DFT results

r2SCAN+rVV10 gives MoO2Cl2 adsorbed on a full inhibitor layer of CF3COOH (bound by CF3COOH + OH* → C2O2F3* + H2O; 3.6 per nm²), less one molecule per cell, on a-Al$_2$O$_3$ (7.2 OH/nm²) (1.11 nm² cell) (remark: one patch of a glass that a learned potential made; the slab has a lower form) a closest approach of the molecule's O to any surface H atom of 2.20 Å, a closest approach of the molecule's Mo to any surface O atom of 2.25 Å, a closest approach of the molecule's O to any surface Al atom of 1.92 Å, a height of the precursor Mo atom above the topmost heavy atom of the undisturbed layer of -2.1 Å and a sum of the Bader net atomic charges over the adsorbed molecule of -0.11 e.